DFT results

ordered PtS0.5Se1.5 (space group #2) by optB86b-vdW -> N(E) within ~0.4 eV of EF 0.230 states/eV per atom
OsIrS4 (space group P2/m) by rVV10 -> average distance from the S site to its 3 nearest neighbors 2.404 Å
SnCsBr2I (space group #38), +1% [001] uniaxial strain by GGA-PBEsol -> mean atomic volume 41 A^3/atom
cubic PbCsF3 (space group #221) by DFT-LDA -> calculated energy gap 2.8 eV